{"compound": "LaY3Rh3PtSbTe3", "space_group": "Amm2, No. 38", "system": "temperature: 600, bands: hse06, carriers: holes, doping: 19", "method": "derived from AMSET without the carriers' screening of phonons (r²SCAN's bands fitted to HSE06's, with spin-orbit coupling), and from the phonons' Boltzmann equation (r²SCAN+rVV10)", "maximum p-type thermoelectric figure of merit at 600 K (κ_L scaled from 300 K)": 1.17}
{"compound": "Co3AlO6", "space_group": "I41/amd", "method": "DFT (r2SCAN)", "bulk modulus [GPa]": 204}
{"compound": "LiBaYCd3Sb4 (001)", "space_group": "P2_1/m, No. 11", "method": "DFT (r2SCAN)", "specific surface energy [J m-2]": 0.41}
{"compound": "Sr2MgOsO6", "space_group": "I4/m, No. 87", "method": "DFT (r2SCAN)", "density [g/cm3]": 6.61, "signed distance to the hull of all other phases (positive above) [meV per atom]": -49, "cohesive energy [eV per atom]": 5.52, "DOS at E_F [per eV per atom]": 0.34}
{"compound": "CsAu2Zn", "space_group": "R-3m, No. 166", "system": "spin-orbit: if heavy", "method": "Ziman's formula (on r²SCAN's electron-phonon coupling, with PBEsol's spin-orbit correction)", "temperature coefficient of the phonon-limited resistivity at room temperature (r2SCAN, with any spin-orbit correction) [% per K]": 0.339}
{"compound": "ThMgAsN", "space_group": "P4/nmm", "method": "Slack's formula on r²SCAN's elastic constants", "κ_L (Slack, 300 K) [W/m·K]": 5.5}
{"compound": "Gd2Mn2O7", "space_group": "Fd-3m, No. 227", "method": "HSE06, on the structure from r²SCAN", "HSE06 electronic dielectric constant": 6.34}
{"compound": "LuPtP", "space_group": "F-43m, No. 216", "method": "HSEsol", "enthalpy of formation [eV per atom]": -1.14}
{"compound": "LiMg2SbP", "space_group": "P3m1, No. 156", "method": "rev-vdW-DF2", "density [g/cm3]": 3.05, "signed distance to the hull of all other phases (positive above) [meV per atom]": 197, "DOS at E_F [per eV per atom]": 0.44}
{"compound": "Zn3BeAl8O16", "space_group": "P6_3mc, No. 186", "method": "DFT (r2SCAN)", "computed band-gap energy [eV]": 5.09}
{"compound": "Fe4Co3", "space_group": "I4/mmm, No. 139", "method": "DFT (PBEsol)", "phonon-limited electrical resistivity at room temperature in the lowest-resistivity direction [μΩ-cm]": 2.43, "mean spin polarisation of the phonon-limited current [%]": 94, "magnitude of the mean phonon-limited current spin polarization [%]": 94, "largest phonon-limited transport spin polarisation along any direction [%]": 96}
{"compound": "YScNbN3", "space_group": "P3m1, No. 156", "method": "DFT (r2SCAN)", "average volume per atom [Å3/atom]": 12.0}
{"compound": "ZnBeGe2N4", "space_group": "I-4, No. 82", "method": "Boltzmann equation in r²SCAN", "off-diagonal fraction κ_OD/κ_L at room temperature (BTE, r2SCAN) [%]": 0.20, "κ_L,max/κ_L,min at room temperature (r2SCAN, BTE)": 1.22, "lattice thermal conductivity along the least conductive direction at room temperature (BTE, r2SCAN) [W/m·K]": 47.41, "mean relative phonon linewidth at room temperature (BTE, r2SCAN) [%]": 0.34, "average κ_L (r2SCAN, 300 K) [W/m·K]": 50.85}
{"compound": "LiBiTe2", "space_group": "Fdd2, No. 43", "method": "r²SCAN+rVV10", "enthalpy of formation [eV per atom]": -0.57}
{"compound": "thionyl fluoride", "space_group": "Pmn2_1, No. 31", "method": "r²SCAN+rVV10", "computed band-gap energy [eV]": 5.46}
{"compound": "TaAu2", "space_group": "I4/mmm, No. 139", "method": "r²SCAN+rVV10", "enthalpy of formation [eV per atom]": 0.02}
{"compound": "3R-lithium titanium disulfide (10-14)", "space_group": "R-3m, No. 166", "method": "DFT (r2SCAN)", "specific surface energy [J m-2]": 0.42}
{"compound": "CoRh2O4", "space_group": "Fd-3m", "method": "DFT (r2SCAN)", "enthalpy of formation [eV per atom]": -1.01}
{"compound": "Au3TaSe4", "space_group": "P-43m", "method": "r²SCAN+rVV10", "bulk modulus [GPa]": 35}
{"compound": "Tl4PbBi3", "space_group": "I4/mmm, No. 139", "method": "DFT (r2SCAN)", "enthalpy of formation [eV per atom]": 0.01}
{"compound": "SrTiPd2Bi2 (001)", "space_group": "I-42d, No. 122", "method": "DFT (r2SCAN)", "ionisation energy [eV]": 3.58}
{"compound": "LaIrSb3 (210)", "space_group": "Pbcm, No. 57", "method": "DFT (r2SCAN)", "vacuum work function [eV]": 4.09}
{"compound": "CaAs2O6", "space_group": "Pnma, No. 62", "method": "hybrid DFT (HSE06)", "computed minimum direct band gap [eV]": 3.49}
{"compound": "Pb3Ta4O13", "space_group": "R3m", "system": "temperature: 300", "method": "Boltzmann equation in PET-MAD, on a structure that the potential relaxed and DFT didn't", "mean LTC at room temperature (phonon Boltzmann equation, machine-learned force field) [W/m·K]": 2.13, "lattice thermal conductivity along the most conductive direction at room temperature from the Boltzmann transport equation with a machine-learned potential [W/m·K]": 2.25, "κ_L along the lowest-κ direction at room temperature (MLIP, BTE) [W/m·K]": 2.07, "κ_L anisotropy (max/min) at room temperature from the phonon BTE with an ML potential": 1.08, "isotropic average of κ_l at room temperature in the absence of isotopic disorder (MLFF-based Boltzmann transport calculation) [W/m·K]": 2.13, "mean ratio of phonon linewidth to phonon frequency at room temperature from the Boltzmann equation with MLIP force constants [%]": 3.86}
{"compound": "KHg2AlTe4", "space_group": "I222", "method": "Boltzmann equation in r²SCAN", "wave-like tunneling fraction of the lattice thermal conductivity at room temperature calculated with r2SCAN [%]": 17, "κ_L,max/κ_L,min at room temperature (r2SCAN, BTE)": 3.41, "lattice thermal conductivity along the least conductive direction at room temperature (BTE, r2SCAN) [W/m·K]": 0.19, "r2SCAN average phonon linewidth-to-frequency ratio at room temperature [%]": 5.9, "lattice thermal conductivity (κ_xx + κ_yy + κ_zz)/3 at room temperature (r2SCAN, BTE) [W/m·K]": 0.35}
{"compound": "As2O2S", "space_group": "P21/c", "method": "hybrid DFT (HSE06)", "computed minimum direct band gap [eV]": 3.84}
{"compound": "ScIr2O6", "space_group": "P-31m", "method": "DFT (r2SCAN)", "smallest eigenvalue of the plasma frequency tensor [eV]": 0.46, "intermediate principal plasma energy normalized to the largest": 1, "integrated solar absorptance A_sol of an optically flat surface [%]": 70, "visible light transmittance of a film 10 nm thick [%]": 86, "plasmonic figure of merit −ε′/ε″ at 633 nm": 0.00, "reflectance at 633 nm [%]": 9}
{"compound": "AgCuAl2Te4", "space_group": "I-4, No. 82", "method": "DFT (r2SCAN)", "r2SCAN electronic dielectric constant": 8.16}
{"compound": "NaAgCu2O4", "space_group": "P-1, No. 2", "method": "r²SCAN+U", "density [g/cm3]": 5.85, "signed distance to the hull of all other phases (positive above) [meV per atom]": 49}
{"compound": "LaTiTaO6", "space_group": "P312, No. 149", "method": "r²SCANh, of the electrons alone, at long wavelengths", "optical anisotropy Δn": 0.192, "index of refraction": 2.074}
{"compound": "hafnium titanate", "space_group": "P-1, No. 2", "method": "r²SCANh", "computed minimum direct band gap [eV]": 4.72, "computed fundamental gap including spin–orbit effects [eV]": 4.60, "density [g/cm3]": 7.46, "signed distance to the hull of all other phases (positive above) [meV per atom]": 16, "lab value": "HfTiO4 (Pbcn): density = 7.21 g/cm³; HfTiO4 (orthorhombic, Pbcn): optical gap = 3.42 eV (nanostructure, nanocrystalline sputtered film, allowed indirect transition, optical transmission)"}
{"compound": "Ag2CdGeS4", "space_group": "Pna2_1, No. 33", "method": "AMSET without the carriers' screening of phonons (r²SCAN's bands fitted to HSE06's, with spin-orbit coupling)", "AMSET-calculated hole mobility μ_h at 900 K [cm²/(V s)]": 2, "AMSET power factor S²σ at optimal hole doping at 900 K [μW/(cm K²)]": 4.0, "S (AMSET, p = 10¹⁹ cm⁻³, T = 900 K) [μV K⁻¹]": 536, "dimensionless figure of merit at 900 K, optimized over hole concentration, for an assumed phonon thermal conductivity": 0.32, "hole drift mobility along the second-best axis at T = 900 K from AMSET [cm²/(V s)]": 2, "Fröhlich scattering rate for holes in the pristine material at 900 K [per ps]": 437.7}